Simulation summary

r2SCAN+rVV10 gives Bi2Ge3O9 [P63/m] a formation enthalpy of -1.7 eV per atom. r2SCAN, from the optical spectrum predicts that VMnS3 [R-3] has an intraband plasma frequency of 1.37 eV. r2SCAN predicts that Mo2TaB2 [P4/mbm] has a calculated bandgap of 0.0 eV. r2SCAN predicts that 3C-silicon carbide has a r2SCAN λep at a hole doping of 0.1 h⁺/atom of 0.38, a logarithmic average phonon frequency ω_log at 0.1 holes per atom in r2SCAN of 58.7 meV, a r2SCAN superconducting transition temperature from anisotropic theory with 0.1 holes per atom of 1.7 K and a superconducting critical temperature Tc at a hole concentration of 0.1 per atom in r2SCAN of 1.7 K. Measurements on SiC (3C, F-43m) find a superconducting temperature of 1.4 K (heavily boron-doped bulk, effective B concentration above 1e21 cm-3, approximate). phonons at Γ and the response to a field (r2SCAN) predicts that Cu4GeO4 [P42/n] has an AMSET input static dielectric constant ε0 of 10.3 and an effective polar phonon energy of 38 meV. ensemble Monte Carlo (on r2SCAN's valleys corrected by HSE06) predicts that Zn2CaN2 [P-3m1] has an average electron transit velocity for the first 50 nm traveled in a 300 kV/cm field of 3.43 10⁷ cm/s and an electron drift velocity vd at E = 300 kV/cm of 1.76 10⁷ cm/s. r2SCAN, with independent particles predicts that SnRuPr [Pnma] has a k_film(365 nm) of 2.55 and an optical constant n of the film at a wavelength of 365 nm of 2.81. G0W0 with the Wannier-Mott model (from r2SCAN) predicts that InScTe3 [R3m] (remark: estimated for the indirect exciton, with the direct one at 1.61 eV, and with the binding by the Wannier-Mott model) has a calculated optical gap E_opt from G_0W_0 plus the Bethe-Salpeter equation of 1.50 eV. HSEsol gives Ba3WO6 [Fm-3m] a formation enthalpy of -2.7 eV per atom. r2SCAN+rVV10 gives Ga5As3Se3 [Pmm2] an average volume per atom of 24 Å³/atom. r2SCAN+rVV10 predicts that Ag3VO4 [C2/c] has a hole effective mass in the heaviest direction of 2.82 m_0, a separation ΔE between the top valence band and the next lower band at the hole band edge of 0.71 eV, a smallest energy separation to the next band among states near the valence band maximum of 0.40 eV and a magnitude of the exchange splitting of the valence band edge of 0.00 eV. rev-vdW-DF2 predicts that GaBaGe [P63/mmc] has a formation enthalpy of -0.6 eV per atom. r2SCAN with independent particles and r2SCANh's gap, at long wavelengths predicts that Tb4O4S3 [Amm2] (gap: own, wavelength: 589, thickness: 500) has a zero-frequency IPA refractive index n(0) of 2.311 and an independent-particle birefringence Δn in the long-wavelength limit of 0.465. r2SCAN+U gives Cu11V6O26 [P-1] a Λ50 (r2SCAN+U phonon BTE, 300 K) of 21.7 nm, a four-phonon contribution to the total scattering rate of heat-carrying phonons at 300 K (BTE, r2SCAN+U) of 17.3 % and a r2SCAN+U lattice thermal conductivity at 300 K for a grain size of 50 nm, normalized to the bulk value of 76.7 %. r2SCAN+rVV10 gives CsBi3Se5 [Pnma] a shear modulus of elasticity of 16 GPa and an elastic modulus (E) of 40 GPa. r2SCAN+U predicts that V3K3O8 [P-3m1] has an average volume per atom of 15 Å³/atom. r2SCAN+rVV10 gives the δ-Al3Pd2(0001) surface [P-3m1] an E_surf of 1.8 J/m2. r2SCAN gives TaCu2RbTe4 [Ama2] a crystallographic density Dx of 5.84 g/cc, an energy relative to competing phases of -8 meV per atom and a cohesive energy of 3.76 eV per atom. PBEsol predicts that the epsilon-iron monosilicide(111) surface (spin-paired calculation) (remark: may be polar) has an E_surf of 2.9 J/m2. HSE06 gives wurtzite magnesium telluride a net magnetization of 0.0 Bohr magnetons per atom. r2SCAN predicts that Mn2PrSi2 [I4/mmm] has a bulk modulus B of 90 GPa. perturbation theory (r2SCAN) predicts that SbS2 [P21] has a clamped-ion permittivity ε∞ used for AMSET transport calculations of 10.0. r2SCAN+rVV10 predicts that Ba5Sb4 [Cmce] has a formation enthalpy of -1.3 eV per atom. r2SCAN predicts that Hf3O3N2 [Cmcm] has a lattice thermal conductivity along the a axis at 300 K from the Boltzmann transport equation with r2SCAN of 16.56 W m-1 K-1, a lattice thermal conductivity along the b axis at 300 K (BTE, r2SCAN) of 12.46 W m-1 K-1, a r2SCAN BTE lattice thermal conductivity along c at 300 K of 17.62 W m-1 K-1, a phonon MFP at 50% of cumulative κL at 300 K from the Boltzmann transport equation with r2SCAN of 102.4 nm, an isotope-pure κph at T = 300 K, averaged over directions (BTE, r2SCAN) of 15.61 W m-1 K-1 and a r2SCAN BTE 4ph share of heat-carrying phonon scattering at T = 300 K of 4.7 %.